First-principles data

At the rev-vdW-DF2 level, interstitial O at the coincidence interface of Al-terminated θ-CuAl2(001) with two sheets of graphene (1 solute per 1.08 nm², 3:20 surface-cell coincidence, twist 15°, graphene strain 3.5% and -0.4%) (remark: the same calculation in r2SCAN missed its lab check; an idealized interface, with no sites tried inside the graphene) shows a Rice-Wang strengthening energy per solute atom (negative if embrittling) with the solute on the graphene fracture surface of 4.94 eV.
According to RPBE, the fcc Cu Σ13 (431)[-111] symmetric tilt grain boundary containing Mn (1 solute atom per 0.98 nm²) (remark: only its sign in r2SCAN was checked against measurements) has a free-surface minus interface segregation energy per solute atom (Rice-Wang, negative = embrittling), with the solute at its as-cleaved surface site of 0.29 eV.
At the r2SCAN level, Sc segregated at the Σ7 (21-30)[0001] symmetric tilt grain boundary in hcp Ru (1 solute atom per 0.61 nm²) (remark: only its sign was checked against measurements; the host has moments that may be an artifact) shows a Δ(2γ_int) per solute atom in the Rice-Wang model, solute at its most stable site on either fracture surface (negative = embrittling) of -0.17 eV and a change in work of separation per unit area (solute at its most stable site on either fracture surface) of -0.04 J/m2.
At the PBEsol level, S substituting for Ti at the coincidence interface of C54 TiSi2(001) with Ru(0001) (interfacial solute concentration 1 atom per 0.79 nm², surface meshes matched 1:3, azimuthal rotation 29.9°, epitaxial strains in Ru of 2% and 1.4%, Miller indices for a < b < c) (remark: the same calculation in r2SCAN missed its lab check; an idealized interface, with no sites tried inside the Ru; the conductor would break within itself first) shows a Rice-Wang embrittlement energy per solute atom, signed negative for embrittlers and positive for cohesion enhancers, solute ending up on the Ru fracture surface of -3.94 eV.
At the r2SCAN level, Mn at the coincidence interface of Rh(111) with Ti-terminated TiN(111) (one solute atom per 1.00 nm², matched at 16:13 surface cells, rotated by 13.9°, TiN strained by -0.4% and -0.4%) (remark: this method missed its lab check; an idealized interface, with no sites tried inside the TiN; the conductor would break within itself first) shows a ΔW_sep per solute atom (Rice-Wang), solute on the TiN fracture surface, negative for embrittlement of 1.28 eV and a shift in the work of separation per unit interface area due to segregation, for cleavage leaving the solute on TiN of 0.20 J/m2.
According to RPBE, interstitial H at the Σ7 (321)[-111] symmetric tilt grain boundary in CsCl-type RuAl (1 solute atom per 1.00 nm²) (remark: not checked against measurements) has a Δ(2γ_int) per solute atom in the Rice-Wang model, solute at its most stable site on either fracture surface (negative = embrittling) of -0.61 eV.
According to r2SCAN, S at the coincidence interface of Rh(111) with Ta-terminated WC-type TaN(0001) (one solute atom per 1.00 nm², matched at 16:13 surface cells, rotated by 13.9°, TaN strained by 1.5% and 1.5%) (remark: this method missed its lab check; an idealized interface, with no sites tried inside the TaN; the host has moments that may be an artifact; the conductor would break within itself first) has a ΔW_sep per solute atom (Rice-Wang), solute on the TaN fracture surface, negative for embrittlement of -4.41 eV and a shift in the work of separation per unit interface area due to segregation, for cleavage leaving the solute on TaN of -0.71 J/m2.
At the r2SCAN level, Ge at the coincidence boundary between Mo (001) and TiN (001) (solute coverage 1 atom per 0.79 nm², 8:9 coincidence cell, 45° rotation, TiN strained -0.7% and -0.7%) (remark: this method missed its lab check; an idealized interface, with no sites tried inside the TiN) shows a ΔW_sep per solute atom (Rice-Wang), solute on the TiN fracture surface, negative for embrittlement of 2.33 eV and a shift in the work of separation per unit interface area due to segregation, for cleavage leaving the solute on TiN of 0.47 J/m2.
According to r2SCAN, interstitial H at the coincidence interface of Al3Sc(111) with Si-terminated 3C-SiC(111) (solute coverage 1 atom per 1.16 nm², 4:13 coincidence cell, 13.9° rotation, SiC strained 4.1% and 4.1%) (remark: this method missed its lab check; an idealized interface, with no sites tried inside the SiC; the conductor would break within itself first) has a ΔW_sep per solute atom (Rice-Wang), solute on the Al₃Sc fracture surface, negative for embrittlement of -0.28 eV and a shift in the work of separation per unit interface area due to segregation, for cleavage leaving the solute on Al₃Sc of -0.04 J/m2.
At the r2SCAN level, O segregant at the N-terminated Cu(111)/WC-type TaN(0001) coincidence interface (solute coverage 1 atom per 0.66 nm², 4:3 coincidence cell, 30° rotation, TaN strained -0.6% and -0.6%) (remark: this method missed its lab check; an idealized interface, with no sites tried inside the TaN; the fracture surfaces are metastable; the host has moments that may be an artifact) shows a ΔW_sep per solute atom (Rice-Wang), solute on the TaN fracture surface, negative for embrittlement of -3.43 eV and a shift in the work of separation per unit interface area due to segregation, for cleavage leaving the solute on TaN of -0.83 J/m2.
According to r2SCAN, interstitial F at the metastable form of the coincidence interface of Al3Sc(111) with N-terminated wurtzite AlN(000-1) (one solute atom per 1.16 nm², matched at 4:13 surface cells, rotated by 13.9°, AlN strained by 3.2% and 3.2%) (remark: this method missed its lab check; an idealized interface, with no sites tried inside the AlN; the clean interface may be only metastable; the conductor would break within itself first; the fracture surfaces are metastable; includes a transfer of charge that parted faces wouldn't have) has a ΔW_sep per solute atom (Rice-Wang), solute on the AlN fracture surface, negative for embrittlement of 2.27 eV and a shift in the work of separation per unit interface area due to segregation, for cleavage leaving the solute on AlN of 0.31 J/m2.
According to r2SCAN, phosphorus at the coincidence-lattice interface of copper (111) with the nitrogen-terminated (111) face of TiN (solute coverage 1 atom per 0.66 nm², 4:3 coincidence cell, 30° rotation, TiN strained -2.4% and -2.4%) (remark: this method missed its lab check; an idealized interface, with no sites tried inside the TiN) has a ΔW_sep per solute atom (Rice-Wang), solute on the TiN fracture surface, negative for embrittlement of -1.75 eV and a shift in the work of separation per unit interface area due to segregation, for cleavage leaving the solute on TiN of -0.42 J/m2.
At the r2SCAN level, fcc Ir Σ11 (113)[1-10] symmetric tilt grain boundary containing Co solute (1 solute atom per 0.86 nm²) (remark: only its sign was checked against measurements; may not be fully relaxed) shows a free-surface minus interface segregation energy per solute atom (Rice-Wang, negative = embrittling), with the solute at its as-cleaved surface site of -0.16 eV and a Δ(2γ_int), solute left at its as-cleaved site of -0.03 J/m2.
At the PBEsol level, Si-site Cl at the symmetric tilt grain boundary with (112) boundary plane and [1-10] tilt axis in C11b MoSi₂ (1 solute atom per 0.82 nm²) (remark: not checked against measurements) shows a Δ(2γ_int) per solute atom in the Rice-Wang model, solute at its most stable site on either fracture surface (negative = embrittling) of -3.54 eV.
According to PBEsol, interfacial B in the Ru(0001)/Ti-TiN(111) coincidence interface (Ti-terminated TiN) (solute coverage 1 atom per 1.01 nm², 16:13 coincidence cell, 13.9° rotation, TiN strained 0.3% and 0.3%) (remark: the same calculation in r2SCAN missed its lab check; an idealized interface, with no sites tried inside the TiN; the conductor would break within itself first) has a ΔW_sep per solute atom (Rice-Wang), solute on the TiN fracture surface, negative for embrittlement of 0.88 eV.
At the r2SCAN level, sulfur at the coincidence-lattice interface of iridium (111) with the nitrogen-terminated (111) face of TiN (solute coverage 1 atom per 1.02 nm², 16:13 coincidence cell, 13.9° rotation, TiN strained 0.8% and 0.8%) (remark: this method missed its lab check; an idealized interface, with no sites tried inside the TiN) shows a ΔW_sep per solute atom (Rice-Wang), solute on the TiN fracture surface, negative for embrittlement of 0.59 eV and a shift in the work of separation per unit interface area due to segregation, for cleavage leaving the solute on TiN of 0.09 J/m2.
At the PBEsol level, the Σ3 (111)[1-10] symmetric tilt CSL boundary in CsCl-type IrAl with Al substituted by Cu (1 solute atom per 0.62 nm²) (remark: not checked against measurements; the fracture surfaces are metastable) shows a Δ(2γ_int) per solute atom in the Rice-Wang model, solute at its most stable site on either fracture surface (negative = embrittling) of 0.05 eV.
According to r2SCAN, the Σ3 (111)[1-10] symmetric tilt CSL boundary in CsCl-type RhAl with Rh substituted by W (1 solute atom per 0.61 nm²) (remark: not checked against measurements; the fracture surfaces are metastable) has a free-surface minus interface segregation energy per solute atom (Rice-Wang, negative = embrittling), with the solute at its as-cleaved surface site of 0.75 eV, a Δ(2γ_int), solute left at its as-cleaved site of 0.20 J/m2 and a surface segregation energy from a substitutional site in bulk RhAl, solute left at its as-cleaved site (negative if bound) of -0.11 eV.
According to r2SCAN, C at the Σ11 (113)[1-10] symmetric tilt grain boundary in bcc Mo (1 solute atom per 0.99 nm²) (remark: only its sign was checked against measurements) has a free-surface minus interface segregation energy per solute atom (Rice-Wang, negative = embrittling), with the solute at its as-cleaved surface site of 0.87 eV and a Δ(2γ_int), solute left at its as-cleaved site of 0.14 J/m2.
According to r2SCAN, B-for-Si substitution at the (110) twin interface in MnP-type NiSi (1 solute atom per 0.68 nm²) (remark: not checked against measurements; the fracture surfaces are metastable) has a free-surface minus interface segregation energy per solute atom (Rice-Wang, negative = embrittling), with the solute at its as-cleaved surface site of -0.26 eV, a Δ(2γ_int), solute left at its as-cleaved site of -0.06 J/m2 and a surface segregation energy from a substitutional site in bulk NiSi, solute left at its as-cleaved site (negative if bound) of -0.65 eV.
At the PBEsol level, C on the Si sublattice at the Σ5 (310)[001] symmetric tilt GB of CoSi₂ with the fluorite structure (1 solute atom per 0.89 nm²) (remark: not checked against measurements; the fracture surfaces are metastable) shows a Δ(2γ_int) per solute atom in the Rice-Wang model, solute at its most stable site on either fracture surface (negative = embrittling) of -0.25 eV.
At the PBEsol level, P on the Si site at the (113) twin boundary in C54 TiSi₂ (areal solute density 1/0.72 nm⁻², indices referred to a cell with a < b < c) (remark: not checked against measurements; the fracture surfaces are metastable) shows a Δ(2γ_int) per solute atom in the Rice-Wang model, solute at its most stable site on either fracture surface (negative = embrittling) of -0.54 eV.
At the RPBE level, P substituting for W at the coincidence interface of tetragonal WSi2(110) with Si-terminated 3C-SiC(111) (solute coverage 1 atom per 0.71 nm², 4:9 coincidence cell, 0.2° rotation, SiC strained -1.7% and -2.5%) (remark: the same calculation in r2SCAN missed its lab check; an idealized interface, with no sites tried inside the SiC) shows a ΔW_sep per solute atom (Rice-Wang), solute on the WSi₂ fracture surface, negative for embrittlement of -1.43 eV.
According to RPBE, the Σ3 (112)[1-10] symmetric tilt CSL boundary in CsCl-type NiAl with Ni substituted by Ta (1 solute atom per 0.80 nm²) (remark: not checked against measurements) has a Δ(2γ_int) per solute atom in the Rice-Wang model, solute at its most stable site on either fracture surface (negative = embrittling) of -0.11 eV.
At the PBEsol level, NiAl(110)/3C-SiC(111) CSL heterointerface (Si-terminated SiC) with interstitial B (solute coverage 1 atom per 1.16 nm², 10:14 coincidence cell, 10.9° rotation, SiC strained 1.4% and -0.6%) (remark: the same calculation in r2SCAN missed its lab check; an idealized interface, with no sites tried inside the SiC; a lower, rearranged form isn't counted) shows a ΔW_sep per solute atom (Rice-Wang), solute on the NiAl fracture surface, negative for embrittlement of 0.68 eV.
According to r2SCAN, Al on Si sites at the (211) twin boundary in C11b WSi₂ (1 solute atom per 0.85 nm²) (remark: not checked against measurements) has a Δ(2γ_int) per solute atom in the Rice-Wang model, solute at its most stable site on either fracture surface (negative = embrittling) of 0.72 eV, a change in work of separation per unit area (solute at its most stable site on either fracture surface) of 0.13 J/m2 and a segregation energy at the free surface for the solute in its preferred site on either fracture surface, zero at a substitutional site in bulk WSi₂ (negative = segregates) of 0.08 eV.
At the RPBE level, N at the coincidence interface of Ir(111) with Ti(0001) (one solute atom per 1.02 nm², matched at 16:13 surface cells, rotated by 13.9°, Ti strained by 2.7% and 2.7%) (remark: the same calculation in r2SCAN missed its lab check; an idealized interface, with no sites tried inside the Ti; the interface's composition is only metastable; a lower structure may exist; the conductor would break within itself first) shows a Rice-Wang embrittlement energy per solute atom, signed negative for embrittlers and positive for cohesion enhancers, solute ending up on the Ir fracture surface of 1.63 eV.
According to r2SCAN, S substituting for Si at the coincidence interface of B20 CoSi(001) with Ta-terminated WC-type TaN(0001) (solute coverage 1 atom per 1.54 nm², 8:21 coincidence cell, 0° rotation, TaN strained -0.5% and -1.5%) (remark: this method missed its lab check; an idealized interface, with no sites tried inside the TaN; the host has moments that may be an artifact; the interface was relaxed in a higher electronic state; the conductor would break within itself first) has a ΔW_sep per solute atom (Rice-Wang), solute on the TaN fracture surface, negative for embrittlement of -2.14 eV and a shift in the work of separation per unit interface area due to segregation, for cleavage leaving the solute on TaN of -0.22 J/m2.
At the RPBE level, Ti at the coincidence interface of Mo(110) with Ta-terminated WC-type TaN(0001) (one solute atom per 1.05 nm², matched at 15:14 surface cells, rotated by 0.4°, TaN strained by 1.4% and -0.7%) (remark: the same calculation in r2SCAN missed its lab check; an idealized interface, with no sites tried inside the TaN) shows a ΔW_sep per solute atom (Rice-Wang), solute on the TaN fracture surface, negative for embrittlement of 0.60 eV.
According to r2SCAN, interstitial H at the metastable form of the coincidence interface of Al-terminated θ-CuAl2(001) with Ta-terminated WC-type TaN(0001) (solute coverage 1 atom per 1.08 nm², 3:15 coincidence cell, 15° rotation, TaN strained 0.1% and -3.7%) (remark: this method missed its lab check; an idealized interface, with no sites tried inside the TaN; the clean interface may be only metastable; the fracture surfaces are metastable; the host has moments that may be an artifact; the conductor would break within itself first) has a ΔW_sep per solute atom (Rice-Wang), solute on the TaN fracture surface, negative for embrittlement of -1.39 eV and a shift in the work of separation per unit interface area due to segregation, for cleavage leaving the solute on TaN of -0.21 J/m2.
According to r2SCAN, O impurity at the (11-21) symmetric tilt boundary with [1-100] tilt axis in hexagonal close-packed Ti (1 solute atom per 0.74 nm²) (remark: only its sign was checked against measurements; the host has moments that may be an artifact) has a Δ(2γ_int) per solute atom in the Rice-Wang model, solute at its most stable site on either fracture surface (negative = embrittling) of -0.08 eV and a change in work of separation per unit area (solute at its most stable site on either fracture surface) of -0.02 J/m2.
According to PBEsol, a Ru_Al substitutional defect at the Σ5 (310)[001] symmetric tilt GB in CuAl₂ (θ) (1 solute atom per 0.91 nm²) (remark: not checked against measurements) has a free-surface minus interface segregation energy per solute atom (Rice-Wang, negative = embrittling), with the solute at its as-cleaved surface site of 0.54 eV.